Calculated properties

At the r²SCAN level, cleavage along a (111) plane doped with La at Al sites in Al in Fm-3m (La coverage 3.63 atoms nm⁻² or 1 per 4 primitive 1×1 cells, no net cell charge, cleavage through a 2.30 Å interlayer gap) (remark: the guests by themselves already part the crystal) shows a traction (at a rigid opening of 0.25 Å) of 5.66 GPa, a traction (at a rigid opening of 0.45 Å) of 7.37 GPa, a traction (at a rigid opening of 0.65 Å) of 7.69 GPa, a traction (at a rigid opening of 0.9 Å) of 7.17 GPa, a traction (at a rigid opening of 1.4 Å) of 5.37 GPa and a traction (at a rigid opening of 2.2 Å) of 3.04 GPa. According to r²SCAN, cleavage through a sheet of Hf on Cu sites in the (111) plane of Cu in Fm-3m (4.52 Hf per nm² or 1 per 4 primitive cells of the plane, neutral cell, cut between atomic planes 2.06 Å apart) has a traction (at a rigid opening of 0.25 Å) of 17.1 GPa, a traction (at a rigid opening of 0.45 Å) of 20.7 GPa, a traction (at a rigid opening of 0.5 Å) of 20.8 GPa, a traction (at a rigid opening of 0.65 Å) of 20.0 GPa, a traction (at a rigid opening of 0.9 Å) of 17.0 GPa and a traction (at a rigid opening of 1.4 Å) of 10.1 GPa. At the GGA-PBEsol level, cleavage along a (0001) plane decorated with H interstitials in Co in P6_3/mmc (H coverage 9.56 atoms nm⁻² or 1 per 2 primitive 1×1 cells, no net cell charge, cleavage through a 1.98 Å interlayer gap) shows a traction (at a rigid opening of 0.25 Å) of 26.9 GPa, a traction (at a rigid opening of 0.45 Å) of 32.9 GPa, a traction (at a rigid opening of 0.5 Å) of 33.0 GPa, a traction (at a rigid opening of 0.65 Å) of 31.6 GPa, a traction (at a rigid opening of 0.9 Å) of 26.2 GPa and a traction (at a rigid opening of 1.4 Å) of 14.1 GPa.